Simulation summary

rock-salt AgCl (110), film thickness 3.8 Å / HSE06 / electron affinity 3.80 eV; vs experimental value: AgCl (Fm-3m): electron affinity = 3 eV
Al₃As₂Sb (112̄0) (P3m1), film thickness 8.3 Å / HSE06@PBE / electron affinity 3.91 eV
ordered Mg₀.₇₅Zn₀.₂₅O (110) (P4/mmm), film thickness 10.6 Å / GGA-PBEsol / electron affinity 2.36 eV
ordered InSe₀.₅S₀.₅ (R3m), freestanding sheet, 4-layer / PBE+D3(BJ) (remark: doubtful) / electron affinity 5.17 eV
corundum-type In₂O₃ (0001), film thickness 7.4 Å / PBEsol+D3(BJ) / electron affinity 5.32 eV; vs experimental value: In2O3 (Ia-3): electron affinity = 4.5 eV
ordered Bi₂S₁.₅Se₁.₅, freestanding sheet / LDA / electron affinity 4.67 eV
β-Si3N4 (P63/m), (0001) surface, 7.3 Å film / GGA-PBE / electron affinity 3.85 eV; vs experimental value: Si3N4 (amorphous): electron affinity = 2 eV
SnSSe (P3m1), freestanding sheet, 3-layer / PBE+D3(BJ) (remark: doubtful) / electron affinity 5.21 eV
stishovite (SiO₂) (P4₂/mnm), (100) surface plane, film thickness 12.7 Å / LDA / electron affinity 4.16 eV; vs experimental value: SiO2 (amorphous): electron affinity = 0.9 eV (300 K, approximate)
InGaSeTe (P3m1), sheet, 3 layers / LDA / electron affinity 4.83 eV
m-ZrO₂ (010), film thickness 7.9 Å / GGA-PBE / electron affinity 1.67 eV; vs experimental value: ZrO2 (phase not stated): electron affinity = 2.4 eV
gold indium telluride (AuInTe₂) (R3m), (112̄0) surface plane, film thickness 6.8 Å / GGA-PBEsol / electron affinity 4.52 eV
WTiO4 (Imm2), (100) surface, 8.0 Å film / GGA-PBEsol / electron affinity 3.32 eV
AuAlAsBr (010) (Cc), film thickness 9.1 Å / r2SCAN+D4 / electron affinity 3.39 eV
YF3 (Pnma), (010) surface, 10.4 Å film / GGA-PBE / electron affinity 1.96 eV
Ge₅C (112̄0) (P3m1), film thickness 7.5 Å / LDA / electron affinity 4.68 eV